orthorhombic germanium monosulfide, substitutional Ni impurity at the Ge site, under the most favorable growth conditions for the defect by r2SCAN+rVV10 with HSE06 band edges (remark: further charges may be stable) => formation energy at the VBM for charge state +2 1.94 eV, formation energy at the VBM for charge state 0 1.16 eV, formation energy at the VBM for charge state -1 2.11 eV, formation energy at the VBM for charge state -2 3.37 eV, formation energy at the VBM for charge state -3 4.61 eV, formation energy at the VBM for charge state -4 6.31 eV
stannite-type CuZn2GaS4, Zn antisite on the Ga site, under the most favorable growth conditions for the defect by r2SCAN with HSE06 band edges => formation energy at the VBM for charge state 0 1.11 eV, formation energy at the VBM for charge state -1 1.23 eV
orthorhombic lanthanum gallate (Pnma), substitutional Zr impurity at the La site, under the most favorable growth conditions for the defect by r2SCAN with HSE06 band edges => formation energy at the VBM for charge state +1 -1.70 eV, formation energy at the VBM for charge state -1 8.66 eV
Cd4Te3Se (R3m), vacancy on the Te sublattice, lattice site 3a (0 0 0.94), growth environment most favourable for its incorporation by r2SCAN+rVV10 with HSE06 band edges => formation energy at the VBM for charge state +2 0.29 eV, formation energy at the VBM for charge state 0 1.50 eV, formation energy at the VBM for charge state -1 2.96 eV, formation energy at the VBM for charge state -2 4.28 eV